Calculated properties

compound  space group  system  functional  result
PuB12  Fm-3m  +2% uniaxial strain along [001]  r²SCAN  volume 8.1 A^3/atom
Ti$_{3}$Al$_{7}$  C2/m, #12  (001) in-plane biaxial strain of -1.2%  GGA-PBEsol  density of states N(E) averaged over approximately E$_{F}$ ± 0.2 eV 0.477 states/eV per atom; total energy per atom referenced to zero strain 3.986 meV atom⁻¹; mean in-plane stress (negative in compression) -3.077 GPa